When Ru3 W1 (No. 194) is calculated with PBEsol+SOC, the a-axis plasma energy is 4.7 eV and the plasma energy along the c axis is 6.7 eV.

We ran r²SCAN+U and PBEsol+U on CoGe (Pnma) and found that its total (electronic + ionic) dielectric constant is 44.6.